cubic SrTiO3 (space group Pm-3m) by PBEsol -> ν_VRH 0.235, speed of sound (longitudinal, polycrystalline) 8.325 km/s, isotropic aggregate VS 4.898 km/s, Debye temperature (elastic) 709.0 K; vs expt.: Poisson's ratio 0.24, longitudinal speed of sound 8.029 km/s (perovskite, cubic, 298 K, Hill average of single-crystal constants, ultrasonic pulse), transverse speed of sound 4.78 km/s (perovskite structure, polycrystal), Debye temperature 490 K